[r2SCAN meta-GGA] rhombohedral SnCaC2O6 in R-3: lattice constant a = 5.120 Å, lattice constant c = 17.44 Å, density = 3.506 g/cm³, mean distance to the nearest neighbour = 1.521 Å
[HSE06 hybrid DFT] Cs2KYBr6 in Fm-3m: lattice constant a = 11.86 Å, density = 3.475 g/cm³, mean distance to the nearest neighbour = 3.099 Å, shortest distance from K to its first shell of neighbours = 3.153 Å, longest distance from K to its first shell of neighbours = 3.153 Å
[r2SCAN meta-GGA] monoclinic Pt3PdLa4Si4 in C2, under biaxial strain of +1% in the (001) plane: lattice constant a = 6.106 Å, lattice constant b = 14.77 Å, lattice constant c = 5.979 Å, density = 8.372 g/cm³, mean distance to the nearest neighbour = 2.706 Å, shortest distance from La to its first shell of neighbours = 3.204 Å
[r2SCAN meta-GGA] monoclinic nickel germanide (NiGe) in C2/m, under biaxial strain of +1.5% in the (001) plane: lattice constant a = 11.86 Å, lattice constant b = 3.840 Å, lattice constant c = 4.849 Å, density = 8.075 g/cm³, mean distance to the nearest neighbour = 2.410 Å, shortest distance from Ge to its first shell of neighbours = 2.396 Å